{"compound": "Ir-Rh compound Ir7Rh2", "space_group": "P-31m", "system": "(11-20) face, 4.7 Å slab", "method": "DFT-r2SCAN", "D(E) averaged from about 0.2 eV below to about 0.2 eV above E_F [states/eV per atom]": 1.433}
{"compound": "Ag9In4", "space_group": "P-43m", "system": "neutral Ag interstitial, 52-atom cell", "method": "DFT (LDA)", "remark": "doubtful", "D(E) averaged from about 0.4 eV below to about 0.4 eV above E_F [states/eV per atom]": 0.259}
{"compound": "K2CdAsH", "space_group": "P21/m", "system": "In substituting for Cd, 1 in 8", "method": "OFR2", "remark": "doubtful: it includes the strain energy of another functional's geometry", "substitutional energy [eV]": 0.80}
{"compound": "LiTiSi2O6", "space_group": "C2/c", "system": "(001) face, 9.9 Å slab", "method": "DFT-r2SCAN", "surface energy γ [J/m^2]": 1.70}
{"compound": "Sc-Ag-Cu-In compound ScAgCuIn", "space_group": "F-43m", "system": "Pt substituting for Cu, 1/8 substitution", "method": "DFT-PBEsol", "lattice parameter a [angstrom]": 6.525, "⟨d_NN⟩ (dopant site, 8-fold coordination) [angstrom]": 2.834, "volume change per atom [%]": 0.529}
{"compound": "Be2Zn4SSe5", "space_group": "P3m1", "system": "neutral antisite S on the Se sublattice (site 5 of 5), 48-site supercell", "method": "TM", "theoretical maximum gap around the Fermi energy [eV]": 1.939, "theoretical gap between the highest occupied and lowest unoccupied levels [eV]": 1.939}
{"compound": "Ti-Cu compound TiCu3", "space_group": "P6_3/mmc", "method": "DFT-PBEsol", "remark": "without LO-TO splitting", "maximum zone-center phonon frequency (no LO-TO splitting) [cm⁻¹]": 263}
{"compound": "TaIr2RuSi2 (tantalum iridium ruthenium silicide)", "space_group": "I4mm", "method": "DFT-HSE06", "volume [Å³/atom]": 13.6}